Calculated properties

Crystal; Symmetry; Case; Functional; Remark; Result; measured
BaMgHgSb2; Pnma; -; HSE06+D3; -; V/N 29.8 Å3/atom; -
normal spinel Al₂MgO₄; -; -; r²SCAN; -; calculated E_g (direct) 6.21 eV; -
double perovskite NbLa₂LiO₆; -; -; r²SCAN; -; formation energy per atom -3.32 eV per atom; -
BaTeF₆; #11; -; r²SCAN; -; formation energy per atom -3.00 eV per atom; -
CrF₃; #63; -; r2SCAN+U; -; "ρ_calc 3.28 g/cc; decomposition energy ΔE_d (compound minus competing phases) 11 meV/atom"; CrF3 (rhombohedral, R-3c): density 3.8 g/cm³
AlSbB₂O₆; #15; -; r2SCAN, calibrated; -; δ_IS(¹²¹Sb) -13.00 mm/s; -
BONH2; Pna21; -; HSE06; -; calculated band gap E_g 7.21 eV; -
Al₂AgAsTe₂; #119; carriers: holes; a model fitted to full electron-phonon transport (PBEsol, on bands fitted to HSE06's, with spin-orbit coupling); not converged; optimised power factor S²σ for hole doping (directional mean, model calibrated on full matrix elements) 11 μW/(cm K²); -